Calculated properties

* germanium, $\mathrm{V_{Ge}}$-$\mathrm{Sb_{Ge}}$ complex, at the measured lattice, charge -2, spin 1/2, about Cs symmetry, nucleus: Ge with 4 Ge at 2.46 to 2.52 Å, 4.46 Å from the atom with the most spin, mean of 2 alike: DD-PBE0 on HSE06 geometries (remark: probably depends on the cell's size; the isotropic part lacks core polarization) isotropic hyperfine coupling A$_{iso}$ of the ⁷³Ge nucleus -4.17 MHz, anisotropic ⁷³Ge hyperfine coupling constant b (A∥ = a + 2b) -0.78 MHz
* (101)-oriented α-cristobalite SiO$_{2}$ with 4.9 single surface silanol groups per square nanometer, etch step (*O)3SiCl + HF(g) + H2O(g) → (*O)3SiF + HCl(g) + H2O(g) (HF replacing Cl, with H2O as the proton's relay), supercell cross-section 1.63 nm²: transition-state theory on HSE06-D3(BJ)//r2SCAN+rVV10 (remark: r2SCAN+rVV10 missed its lab check on barriers) base-10 logarithm of the first-order rate constant in s⁻¹ for reaction of the adsorbed reactant at 25 °C -8.6, base-10 logarithm of the first-order rate constant in s⁻¹ for reaction of the adsorbed reactant at 600 °C 5.0
* wurtzite ZnO (P63mc), Nb on Zn's site, charge +3: PBEsol (partly with r2SCAN force constants) + T-matrix (remark: not checked against measurements; the defect's scattering is probably a little low; a charged defect's resonance can depend on the cell's size; the change in the bonds probably reaches beyond the atoms calculated) lowest resonant phonon-scattering frequency, sharp or broad, from the scattering phase shifts 2.0 THz
* niobium nitride Nb$_{4}$N$_{3}$ (I4/mmm), point defect $\mathrm{Mo_{i}}$: r²SCAN (remark: not checked against measurements) solution energy of Mo relative to bulk Mo 7.24 eV
* interstitial-type O defect near the boundary of non-crystalline HfO$_{2}$ on non-crystalline In$_{2}$O$_{3}$, at a depth of 3.0 Å in amorphous HfO$_{2}$ from interface 2, bonded to 3 Hf + 1 O for q = 0 and to 3 Hf for q = -2: HISS (remark: one site in one model; the same calculation in HSE06 missed its lab check) (0/-2) charge transition level above the a-In$_{2}$O$_{3}$ VBM 2.22 eV
* pair of neutral Tc and Re atoms in vacuum, lowest electronic state found, positive when Re carries the partial positive charge: scalar-relativistic r2SCAN μ(R = 1.4 Å) -0.42 D, μ(R = 1.5 Å) -0.29 D, μ(R = 1.6 Å) -0.40 D, μ(R = 1.8 Å) -0.78 D, μ(R = 2 Å) -0.20 D
* monoclinic gallium oxide, point defect $\mathrm{Ir_{Ga}}$, charge +1, spin 1/2, on the Ga site with 6 O at a mean 2.00 Å, about Cs symmetry, nucleus: Ga with 4 O at 1.82 to 1.88 Å, 3.37 Å from the atom with the most spin, mean of 2 alike: PBEsol on HSE06 geometries (remark: the isotropic part lacks core polarization) Fermi contact term for ⁶⁹Ga -17.3 MHz, dipolar hyperfine coupling T(⁶⁹Ga) (A∥ = A$_{iso}$ + 2T) -0.63 MHz
* bare Ta(110), ordered monolayer of the amine C10H6F17N (R-NH2 → RNH2*, R = 1H,1H,2H,2H-perfluorodecyl): BEEF-vdW on rev-vdW-DF2 geometries (remark: not checked against measurements; a small difference, which magnifies errors) reaction energy per additional molecule as coverage goes from 2.61 to 3.26 nm⁻² (negative if favourable) -1.5 eV, reaction energy per additional molecule as coverage goes from 3.26 to 3.72 nm⁻² (negative if favourable) -1.6 eV
* rhodium (Fm$\bar{3}$m), brittle cleavage along a (111) sheet of Ta solutes occupying Rh lattice sites, tantalum sheet concentration 4.0/nm², equivalent to 1 in every 4 primitive planar cells, neutral supercell, split at an interlayer distance of 2.19 Å: PBEsol on rescaled r2SCAN geometries (remark: the same calculation in r2SCAN missed its lab check; may be of another magnetic state) segregation energy per Ta atom from the bulk to the relaxed fracture surface (negative for an embrittler) 0.39 eV, relative change in relaxed work of separation with respect to the pure crystal 5.1 %
* C transport along the Σ5 (001) twist grain boundary in fcc Cu: GGA-PBEsol (remark: the same calculation in r2SCAN missed its lab check) barrier to interstitial diffusion of C along [310] 0.75 eV
* 4H-silicon carbide (P6$_{3}$mc), $\mathrm{Si_{C}}$-$\mathrm{Al_{Si}}$ complex, on the quasi-cubic site of C and the quasi-cubic site of Si, net spin 1 μB at charge 0 and 0 μB at charge -1: HSE06 + one-dimensional multiphonon theory (remark: the pair isn't bound at some charges; other routes probably dominate; such values missed their lab check badly, and real capture can be far faster) hole-capture cross section of the -1 charge state at 150 K, direct multiphonon process 1.9e-20 cm², hole-capture cross section of the -1 charge state at 450 K, direct multiphonon process 2.6e-20 cm², C$_{p}$ (300 K, direct multiphonon capture, defect charge q = -1 before capture) 1.5e-13 cm³/s, activation energy of the hole capture cross section near 300 K for charge state -1 0.01 eV
* the gas-phase dissociation NbCl5(SMe2) → NbCl5 + Me2S: B2GP-PLYP-D3(BJ)//ωB97X-D3(BJ) (remark: not checked against measurements) dissociation energy at 0 K 0.99 eV
* MgO (Fm-3m), Zn on Mg's site, charge +1, spin 1/2, about D2h symmetry, nucleus: Zn with 6 O at 2.02 to 2.13 Å, part of the defect, 2.02 Å from the atom with the most spin: HSE (remark: the isotropic part lacks core polarization) isotropic hyperfine coupling constant of ⁶⁷Zn -80.1 MHz, ⁶⁷Zn anisotropic hyperfine constant b (A∥ = a + 2b) 14.7 MHz
* non-crystalline Ga-Zn oxide of metal composition Ga:Zn = 1:1, O atom (bonded to 2 Ga and 1 Zn; 2.93 Å from the defect) at an O vacancy holding two H (charge +2; as one H on metal and a hydroxyl; the missing O was bonded to 2 Ga and 1 Zn; nearest metals Ga at 1.8 Å, Zn at 2.2 Å, Ga at 2.9 Å, Zn at 3.1 Å and Ga at 3.2 Å): HSE06 on r2SCAN geometries (remark: such values missed their lab check; a learned potential made the glass) C_Q(¹⁷O) 5.16 MHz
* aqueous-phase reaction between S(O)$_{2}$(OH)(OOH) and SiH$_{2}$(OH)(PH$_{2}$) forming H$_{2}$SO$_{4}$ and SiH$_{2}$(OH)(OPH$_{2}$), 1 molar in pure water, molecules treated as undissociated, explicit solvent omitted: PBE0-D3(BJ)/SMD//B3LYP-D4 (remark: checked against only a few measurements) change in Gibbs energy on reaction at 25 °C -398.9 kJ mol⁻¹
* reaction CO* → C* + O* on Co/Si-terminated CoSi(100) precovered with 3.4 CO per nm², cell cross-section 1.17 nm^2: RPBE//rev-vdW-DF2 (remark: not checked against measurements; the surface itself rearranges) reaction energy with each species adsorbed separately 1.89 eV
* vapor-phase conversion of IrCl(CO)₃ to Ir(CH₃N(CH₃)NH)(CO)₃ by protonolysis with (CH₃)₂NNH₂ (byproduct HCl): ωB97X-D3(BJ) d(Ir–N) of the new bond in the first product 1.97 Å, Ir–N Mayer bond order in the first product (new bond) 0.81, Hirshfeld atomic charge of iridium in product 1 0.01 e, H-Cl bond length in the second product (bond formed by the reaction) 1.28 Å, Mayer bond order of the new H-Cl bond in the second product 0.99
* non-crystalline In-Zn oxide of metal composition In:Zn = 1:3, O atom (bonded to 1 In and 2 Zn; 3.09 Å from the defect) at an O vacancy holding one H (charge -1; as H on metal; the missing O was bonded to 1 In and 3 Zn; nearest metals Zn at 1.5 Å, Zn at 1.9 Å, In at 2.2 Å, Zn at 2.7 Å and Zn at 2.9 Å): r²SCAN (remark: not checked against measurements; a learned potential made the glass; it may ionize in a larger cell; metals trap two of the electrons, and in HSE06 such forms are almost never as stable as charge +1; without the cell's charged background, about 0.2 eV higher per unit of positive charge; with the core hole its sign may differ) initial-state O 1s core-level binding energy shift relative to the O average in the defect-free film -0.35 eV, O 1s binding energy shift in the initial-state approximation, relative to the same atom without the defect -0.04 eV
* silicon, $\mathrm{Cr_{i}}$-$\mathrm{In_{Si}}$ complex, charge 0, spin 5/2, about C3v symmetry, nucleus: Si with 4 Si at 2.32 to 2.36 Å, 4.82 Å from the atom with the most spin, mean of 3 alike: HSE atomic spin population (Voronoi partitioning) 0.013 electrons, N$_{s}$↑ − N$_{s}$↓ in the atom's PAW sphere 0.003 electrons, PAW-sphere p spin population of the atom 0.001 electrons, d-projected spin magnetization within the atom's PAW sphere 0.002 electrons
* a Ga vacancy near the interface of SiO2 on the polar faces of Al0.25Ga0.75N, 5.8 Å into the Al0.25Ga0.75N from interface 1, the metal face, (0001), of Al0.25Ga0.75N against SiO2, at a site bonded to 4 N: HSE (remark: one site in one model) net spin magnetic moment in charge state -2 1 μ_B, d$_{min}$(N–N) across the vacancy, q = -2 3.50 Å, Hirshfeld spin population of the most spin-polarized atom, N, charge state -2 0.75 μ_B
* V_O+H complex in a-InWO with In:W = 5:1, average over 3 sites with 4 In around the site: HSE (remark: a learned potential made the glass; not checked against measurements; in r2SCAN it would probably ionise first at some sites) lowest single-hop barrier from metal-bound H to hydroxyl, charge state +1 1.17 eV
* zinc-blende GaAs (F-43m), interstitial Cl, in the lowest form on its migration path: HSE (remark: the same calculation in r2SCAN missed its lab check) relaxation volume in charge state -1 with the Fermi level at the valence band maximum 25.5 Å3, ΔV$_{rel}$ (q = -1, E$_{F}$ = E$_{C}$) 6.8 Å3
* splitting of surface-bound WOCl$_{4}$ into adsorbed WCl$_{4}$ and one oxygen adatom on the silicon-terminated (112) face of tetragonal WSi$_{2}$ precovered with 18.5 tungsten atoms per square nanometer, cell cross-section 1.24 nm^2: harmonic transition-state theory on rev-vdW-DF2 (remark: this method missed its lab check on clean surfaces' barriers; the barrier may be far too high, as the path may not begin at the reactant's lowest pose; the saddle has no imaginary mode on a rigid slab; the layer is metastable; may be too fast, as any rise to the separated fragments isn't counted; further bonds break past the saddle) log10 of the probability of reaction per surface impingement from the gas at 300 °C 0.0
* gaseous Mo(NtBu)2H2, name: bis(tert-butylimido)dihydridomolybdenum: binary-encounter-Bethe (BEB) theory on G0W0 levels//ωB97X-D3(BJ) (remark: not checked against measurements) total electron-impact ionization cross section at 10 eV 0.233 Å², total electron-impact ionization cross section at 12 eV 1.33 Å², total electron-impact ionization cross section at 15 eV 4.94 Å², total electron-impact ionization cross section at 20 eV 12.8 Å², total electron-impact ionization cross section at 30 eV 23.6 Å², total electron-impact ionization cross section at 50 eV 32.2 Å²